First-principles data

Crystal, Symmetry, Case, Method, Remark, Result
cubic Sr2RuH6, #225, free holes, r2SCAN with spin–orbit coupling, "The holes are so heavy that they may hop rather than move in bands, which the calculation assumes", Seebeck coefficient at 900 K (doping 1e+18 per cm³) 971 μV/K; Seebeck coefficient at 900 K (doping 1e+19 per cm³) 773 μV/K; Seebeck coefficient at 900 K (doping 1e+20 per cm³) 575 μV/K; Seebeck coefficient at 900 K (doping 1e+21 per cm³) 378 μV/K
CuTa2O6, P-1, -, DFT (r2SCAN), -, vibrational free energy (50 K) 70 meV/atom; vibrational free energy (100 K) 68 meV/atom; vibrational free energy (200 K) 59 meV/atom; vibrational free energy (298 K) 42 meV/atom; vibrational free energy (600 K) -45 meV/atom; vibrational free energy (1000 K) -215 meV/atom